With HSE06 hybrid DFT, we obtain for ordered HgSe0.75S0.25 (space group P-43m) (remark: doubtful: it includes the strain energy of another functional's geometry) a mixing energy relative to HgSe and HgS in the F-43m structure of 5.991 meV per atom.